First-principles data

- AgBSi (space group P6₃/mmc, no. 194), at 10 GPa: r2SCAN mean density of states in a window of roughly ±0.2 eV centred on EF 0.137 states/eV per atom
- AlGa (space group Cmmm, no. 65): r2SCAN (remark: doubtful: the k-mesh, or the interpolation on it, may be too coarse) mean density of states in a window of roughly ±0.2 eV centred on EF 0.388 states/eV per atom, mean carrier speed at the Fermi energy 15.41 10⁵ m/s